{"compound": "Zr2Sn2S7Se", "space_group": "Pm", "system": "sheet, 2 layers", "method": "r²SCAN+D3(BJ)", "remark": "doubtful", "electron affinity [eV]": 6.23}
{"compound": "In4AlP4Sb", "space_group": "I-4m2", "system": "(100) surface, 4.2 Å film", "method": "PBEsol", "electron affinity [eV]": 3.71}
{"compound": "SrCuInSe3", "space_group": "#11", "system": "(0 1 0) slab, 8.1 Å thick film", "method": "HISS+SOC", "electron affinity [eV]": 3.43}
{"compound": "PtS2 (platinum disulfide)", "space_group": "#186", "system": "free-standing 2D crystal, number of layers: 1", "method": "r²SCAN+D3(BJ)", "electron affinity [eV]": 4.58}
{"compound": "LaOH", "space_group": "#216", "system": "(1 1 0) slab, 9.9 Å thick film", "method": "r2SCAN", "electron affinity [eV]": 0.89}
{"compound": "RbTlS", "space_group": "C2/m", "system": "(110) surface, 8.4 Å film", "method": "r2SCAN", "electron affinity [eV]": 2.12}
{"compound": "Cd4ZnSe2Te3", "space_group": "#44", "system": "(0 1 0) slab, 6.6 Å thick film", "method": "PBEsol", "electron affinity [eV]": 3.97}
{"compound": "WMoSSe3", "space_group": "#26", "system": "free-standing 2D crystal, 3 layers thick", "method": "LDA", "remark": "doubtful", "electron affinity [eV]": 4.74}
{"compound": "CdZn4SSe4", "space_group": "#119", "system": "(1 0 0) slab, 8.0 Å thick film", "method": "PBEsol", "electron affinity [eV]": 3.95}
{"compound": "KAuCl4 (potassium tetrachloroaurate)", "space_group": "#14", "system": "(0 0 1) slab, 12.0 Å thick film", "method": "PBEsol", "electron affinity [eV]": 4.97}
{"compound": "2H-cadmium iodide", "system": "free-standing 2D crystal, 4 layers thick", "method": "LDA", "electron affinity [eV]": 4.02}
{"compound": "RbNaHg2Br6", "space_group": "#148", "system": "(11-20) slab, 10.7 Å thick film", "method": "r2SCAN", "remark": "doubtful: the cells may differ in a second way, such as a distortion that only some of them made, so their differences needn't come from the stated change", "electron affinity [eV]": 3.93}
{"compound": "ordered InSe0.5S0.5", "space_group": "#31", "system": "(1 1 0) slab, 11.4 Å thick film", "method": "PBEsol+D3(BJ)", "electron affinity [eV]": 4.86}
{"compound": "FeSeS", "space_group": "#198", "system": "(0 0 1) slab, 11.0 Å thick film", "method": "r2SCAN", "electron affinity [eV]": 4.19}
{"compound": "CdS (cadmium sulfide)", "space_group": "#160", "system": "(11-20) slab, 6.2 Å thick film", "method": "HSE12s", "electron affinity [eV]": 3.70, "observed": "CdS (P63mc): electron affinity 4.5 eV (approximate value)"}
{"compound": "CsSrCl3", "space_group": "P4/mbm", "system": "(100) surface, 15.5 Å film", "method": "r2SCAN", "electron affinity [eV]": 1.71}